{"compound": "RbNaMoF6", "space_group": "P-31c", "method": "r²SCAN+U", "calculated E_g [eV]": 1.94}
{"compound": "Cu5Ni", "space_group": "Amm2, orthorhombic", "method": "r²SCAN", "calculated E_g [eV]": 0.00}
{"compound": "CsSbSiS4", "space_group": "P2_1/m, monoclinic", "method": "r²SCAN+rVV10", "calculated E_g [eV]": 2.05}
{"compound": "VTaTe4", "space_group": "P2/m, monoclinic", "method": "HSE06", "calculated E_g [eV]": 0.00}
{"compound": "C8H4ClNO2", "space_group": "Pna21", "method": "HSE06", "calculated E_g [eV]": 2.63}
{"compound": "AcYK2Te4", "space_group": "P2/m, monoclinic", "method": "r²SCAN+rVV10", "calculated E_g [eV]": 1.82}
{"compound": "IrEuBa2O6", "space_group": "C2/m, monoclinic", "method": "r²SCAN", "calculated E_g [eV]": 0.00}
{"compound": "ThCaCs2Te4", "space_group": "P2/m, monoclinic", "method": "HSE06", "calculated E_g [eV]": 1.94}